Calculations on a dilute Mn dopant in pentatungsten trisilicide (W$_{5}$Si$_{3}$) (I4/mcm, tetragonal) with DFT-r2SCAN (remark: it replaces W) yield a dissolution energy at saturation of -0.07 eV, a volume change of the host lattice of -3.4 Å³ per solute atom and an impurity magnetic moment of 2.7 μ_B. Calculations on the V$_{\mathrm{Al}}$ defect in lanthanum aluminum oxide (LaAlO$_{3}$) (Cmcm, orthorhombic) (4c position, (x, y, z) = (0, 0.41, 0.25)) with r2SCAN with HSE06 band edges yield a zero-phonon line (ZPL) for electron capture at q = -2 of 3.70 eV, an E$_{rel}$ (e⁻ capture at q = -2) of 1.29 eV, a mean phonon energy of the q → q − 1 electron-capture transition with q = -2 of 57 meV, a Huang–Rhys factor S (lower bound, electron capture, q = -2) of 22.7, a classical barrier for nonradiative electron capture in the -2 charge state of 1.12 eV and a luminescence peak if a centre of charge -2 captures an electron radiatively of 2.41 eV.